{"compound": "Re3Co", "space_group": "Pmmn", "method": "r²SCAN", "remark": "the magnetic order is undecided", "largest local moment [μ_B]": 0.70, "saturation magnetization [T]": 0.11, "absolute spin polarisation at the Fermi level [%]": 31, "ferromagnetic stabilization energy relative to the lowest competing magnetic order [meV per magnetic atom]": 0.0}
{"compound": "Ba₅P₃", "space_group": "Cmcm, No. 63", "method": "r2SCAN+rVV10", "E_form [eV/atom]": -1.08}
{"compound": "SrNi₄B", "space_group": "Pnma, No. 62", "system": "(001)-oriented surface, NM calculation", "method": "r²SCAN", "surface energy [J/m²]": 1.24}
{"compound": "CaUZr₂₂O₂₄N₁₆", "space_group": "Pm, No. 6", "method": "r2SCANh", "crystallographic density Dx [g/cm^3]": 5.20}
{"compound": "BeCd₇PbSi₇As₁₂P₄", "space_group": "P1, No. 1", "method": "B3LYP", "average volume per atom [A^3/atom]": 24.2}
{"compound": "LiLaCuAl", "space_group": "F4̄3m, No. 216", "system": "(100)-oriented surface", "method": "r²SCAN", "surface energy [J/m²]": 0.90}
{"compound": "Sr15Fe2Ti8O35", "space_group": "C2/c", "method": "r²SCAN", "remark": "the magnetic order is undecided", "net magnetic moment μ [μB/atom]": 0.13}
{"compound": "Ba₄Bi₂Te", "space_group": "I4̄2d, No. 122", "method": "r2SCAN+rVV10", "E_form [eV/atom]": -1.49}
{"compound": "CaIr₂Si₂", "space_group": "I4/mmm, No. 139", "system": "elements: metals", "method": "r²SCAN", "minimum site-exchange energy of two unlike atoms [eV]": 3.95}
{"compound": "NiPd2Te2", "space_group": "Ibam", "method": "r²SCAN", "E_form [eV/atom]": -0.30}
{"compound": "LaFe₂Si₂", "space_group": "I4/mmm, No. 139", "method": "r²SCAN", "net magnetic moment μ [μB/atom]": 0.00}
{"compound": "Sc2Ga4O9", "space_group": "P63/mcm", "method": "HSE", "HSE06 Fermi surface complexity factor for electrons": 1, "minimum eigenvalue of the electron effective mass tensor at the HSE06 level [m_0]": 0.35, "maximum eigenvalue of the electron effective mass tensor at the HSE06 level [m_0]": 0.37, "smallest HSE06 direct gap between the first and second conduction bands near the band edge [eV]": 1.14, "assured Nv*K* for electrons (HSE06)": 1, "assured m*_DOS,e (HSE06) [m_0]": 0.35}